{"compound": "amorphous InGaZnO4 (cooled at 3 K/ps)", "system": "O atom (bonded to 1 Ga and 2 Zn at 1.83 to 1.98 Å), defect-free, quenched sample 8", "method": "r²SCAN", "remark": "such values missed their lab check; a learned potential made the glass", "¹⁷O C_Q [MHz]": 5.70, "ηQ": 0.23}